Calculated properties

- Sr2MgO2Te [P4/mmm]: r2SCAN+rVV10 magnetization M 0.00 μB/atom